[r2SCAN with spin–orbit coupling] Sb2S3 [R-3m] (remark: The undoped crystal's own electrons and holes change the coefficient by 10 μV/K or more up to 10¹⁸ per cm³ at 600 K and up to 10¹⁹ at 900 K, and the second set's often at heavier doping and lower temperature too. Those values hang on the gap, and on giving electrons and holes the same relaxation time. r2SCAN usually makes a gap too narrow. HSE06 gives these bands a gap of 0.70 eV): intrinsic thermopower at 300 K with a scattering rate proportional to the density of states = -675 uV/K, intrinsic thermopower at 600 K with a scattering rate proportional to the density of states = -383 uV/K, intrinsic thermopower at 900 K with a scattering rate proportional to the density of states = -275 uV/K
[r2SCAN with spin–orbit coupling] Cu4SiP8 [I41/a] (remark: The undoped crystal's own electrons and holes change the coefficient by 10 μV/K or more up to 10¹⁸ per cm³ at 900 K, and the second set's often at heavier doping and lower temperature too. Those values hang on the gap, and on giving electrons and holes the same relaxation time. r2SCAN usually makes a gap too narrow. HSE06 gives these bands a gap of 1.91 eV): intrinsic thermopower at 900 K with a scattering rate proportional to the density of states = -398 uV/K
[HSE06 with spin–orbit coupling] BaYAuTe2Se [Cmcm]: intrinsic thermopower at 600 K with a scattering rate proportional to the density of states = 514 uV/K, intrinsic thermopower at 900 K with a scattering rate proportional to the density of states = 277 uV/K
[r2SCAN with spin–orbit coupling] As2TeSe2 [R3m, no. 160] (remark: The undoped crystal's own electrons and holes change the coefficient by 10 μV/K or more up to 10¹⁸ per cm³ at 600 K and up to 10¹⁹ at 900 K, and the second set's often at heavier doping and lower temperature too. Those values, of which some even have their sign reversed, hang on the gap, and on giving electrons and holes the same relaxation time. r2SCAN usually makes a gap too narrow. HSE06 gives these bands a gap of 0.69 eV): intrinsic thermopower at 300 K with a scattering rate proportional to the density of states = -770 uV/K, intrinsic thermopower at 600 K with a scattering rate proportional to the density of states = -381 uV/K, intrinsic thermopower at 900 K with a scattering rate proportional to the density of states = -253 uV/K
[r2SCAN with spin–orbit coupling] Ca2Bi2O7 [Imma, no. 74] (remark: The undoped crystal's own electrons and holes change the coefficient by 10 μV/K or more up to 10¹⁹ per cm³ at 900 K, and the second set's often at heavier doping and lower temperature too. Those values, of which some even have their sign reversed, hang on the gap, and on giving electrons and holes the same relaxation time. r2SCAN usually makes a gap too narrow. HSE06 gives these bands a gap of 1.93 eV): intrinsic thermopower at 600 K with a scattering rate proportional to the density of states = -812 uV/K, intrinsic thermopower at 900 K with a scattering rate proportional to the density of states = -523 uV/K
[r2SCAN with spin–orbit coupling] Cu2CdSiTeSe3 [Cm, no. 8] (remark: The undoped crystal's own electrons and holes change the coefficient by 10 μV/K or more up to 10¹⁸ per cm³ at 600 K and up to 10¹⁹ at 900 K, and the second set's often at heavier doping and lower temperature too. Those values, of which some even have their sign reversed, hang on the gap, and on giving electrons and holes the same relaxation time. r2SCAN usually makes a gap too narrow. HSE06 gives these bands a gap of 1.28 eV): intrinsic thermopower at 600 K with a scattering rate proportional to the density of states = -520 uV/K, intrinsic thermopower at 900 K with a scattering rate proportional to the density of states = -331 uV/K
[r2SCAN with spin–orbit coupling] pyrite-type zinc disulfide: intrinsic thermopower at 900 K with a scattering rate proportional to the density of states = 560 uV/K
[HSE06 with spin–orbit coupling] Sn2SeS3 [Pm, no. 6]: intrinsic thermopower at 900 K with a scattering rate proportional to the density of states = -585 uV/K